DFT results

According to HSE06, Mn substituting for Fe in H2FePO5 in C2/c (1 in 4) (remark: not the ground state) has a substitution energy of -0.65 eV.
At the r2SCAN+D3(BJ) level, Mo3WSeS7 in Cm shows a volume of 18.2 Å³/atom.